First-principles data

[r²SCAN] Cl at the Σ3 (112)[1-10] symmetric tilt grain boundary in bcc Mo, one solute atom per 0.73 nm² (remark: only its sign was checked against measurements): Rice-Wang ΔW_sep per solute, most favorable free-surface site on either side of the fracture (< 0 embrittling) = -6.02 eV, change in work of separation per unit area (solute at its most stable site on either fracture surface) = -1.32 J m⁻²
[RPBE] Al-site Mn at the [1-10] symmetric tilt Σ3 (112) grain boundary in CsCl-type RhAl, one segregated atom for every 0.87 nm² of boundary (remark: not checked against measurements): Rice-Wang ΔW_sep per solute, most favorable free-surface site on either side of the fracture (< 0 embrittling) = 0.16 eV